formula  symmetry  system  theory  result
HfTa5N10  Amm2  -  r2SCAN  theoretical density 9.75 g/cm³; decomposition energy ΔEd (compound minus competing phases) 84 meV/atom; cohesive energy 7.13 eV/atom; electronic density of states at the Fermi level N(EF) 0.41 per eV per atom
Au2Al3Si  Pn-3m  interstitial H  r2SCAN  partial atomic volume of a single added H atom 6.6 Å3; difference in total cell magnetic moment (with minus without one interstitial H atom) 0.00 μ_B